According to r2SCAN+rVV10, Rh on the Ta site in orthorhombic TaLaO4 (doped with 25% rhodium) has a M_tot per cell of 2 μB and a largest atomic spin magnetic moment of 0.948 μB.

According to PBEsol, a neutral P vacancy defect (site 1 of 3) in Al7P3As4 (R3m) (supercell of 56 atoms) (remark: doubtful: the moment doesn't fit the electron count, so bands are partly filled on this k-mesh) has a M_tot per cell of 0.778 μB and a largest atomic spin magnetic moment of 0.064 μB.

According to BLYP+U, W on the Fe site in FeLa2LiO6 (R-3) (1-in-4 replacement) (remark: not the ground state) has a M_tot per cell of 9.999 μB and a largest atomic spin magnetic moment of 3.117 μB.

At the mBEEF level, a neutral Al vacancy defect in Al2BaO4 (Ama2) (supercell of 42 atoms) shows a M_tot per cell of 3 μB and a largest atomic spin magnetic moment of 0.676 μB.

According to PBEsol+SOC, Sc on the Nb site in fergusonite NbYO4 (1-in-4 replacement) has a M_tot per cell of 1.999 μB, a largest atomic spin magnetic moment of 0.525 μB and a highest atom-resolved orbital moment mL in absolute value of 0.005 μB.

According to HSE06, N on the O site (site 4 of 5) in Zn4MgO5 (R3m) (doped with 20% nitrogen) (remark: doubtful) has a M_tot per cell of 0.360 μB and a largest atomic spin magnetic moment of 0.243 μB.

At the rVV10 level, Br on the Se site (site 3 of 4) in GaIn3Se4 (R3m) (1-in-16 replacement) (remark: doubtful) shows a M_tot per cell of 0.407 μB and a largest atomic spin magnetic moment of 0.043 μB.

According to r2SCAN, a neutral Ta-on-Na antisite defect in TaSr3NaO6 (R-3c) (supercell of 44 atoms) has a M_tot per cell of 2 μB.

According to r2SCAN+D3(BJ), Nb on the Hf site (next to 4 Se and 2 Te) in ZrHf3Se5Te3 (P1) (1-in-6 replacement) (remark: doubtful) has a M_tot per cell of 0.917 μB and a largest atomic spin magnetic moment of 0.681 μB.

According to WC, Cu on the Mn site in GaCr3Mn2S8 (R-3m) (1-in-4 replacement) (remark: doubtful: the moment doesn't fit the electron count, so bands are partly filled on this k-mesh) has a M_tot per cell of 3.45 μB and a largest atomic spin magnetic moment of 4.279 μB.

According to AM05, a neutral Al vacancy defect (next to 3 As and 1 P) in Al3In2PAs4 (R3m) (supercell of 40 atoms) (remark: doubtful) has a M_tot per cell of 1.066 μB.

At the r2SCAN level, a neutral Mg vacancy defect in Be2MgN2 (P-3m1) (supercell of 45 atoms) (remark: doubtful: the moment doesn't fit the electron count, so bands are partly filled on this k-mesh) shows a M_tot per cell of 0.645 μB and a largest atomic spin magnetic moment of 0.034 μB.